DFT results

Compound  System  Theory  Remark  Result
CH₃C(CH)N* dissociation to CH₂C(CH)N* + H* at the (111) surface of molybdenum  -  rev-vdW-DF2  this method missed its lab check  activation barrier from the adsorbed reactant 0.96 eV
reaction Ir(cyclo[CCH2CH2CHCHCH2CH2CH])* → Ir* + cyclo[CCH2CH2CHCHCH2CH2CH]* on Ir(111) precovered with 3.9 O per nm²  A = 1.03 nm²  r2SCAN+rVV10//rev-vdW-DF2  the same calculation in rev-vdW-DF2 missed its lab check on clean surfaces' barriers; the saddle has no imaginary mode on a rigid slab; the layer rearranges into a higher form than its reference, and a lower one may exist; the barrier may be too low, as DFT didn't follow the whole path; DFT didn't follow the whole path  activation barrier from the adsorbed reactant 2.14 eV; reverse activation barrier from the separately adsorbed products 1.36 eV; energy of the transition state less that on the clean surface, both relative to the gas 0.42 eV
surface reaction CH₃N(C)CH_ads → CH₃NC_ads + CH_ads over Ru(0001)  -  optB88-vdW//rev-vdW-DF2  the same calculation in rev-vdW-DF2 missed its lab check  activation barrier from the adsorbed reactant 0.43 eV
elementary step Si₂H₆_ad → 2 SiH₃_ad on Rh(111) with a Si precoverage of 9.9 × 10¹⁴ atoms/cm²  A = 1.01 nm²  rev-vdW-DF2  this method missed its lab check on clean surfaces' barriers  activation barrier from the adsorbed reactant 0.51 eV; reverse activation barrier from the separately adsorbed products 1.83 eV; energy of the transition state relative to the gas-phase reactant 0.14 eV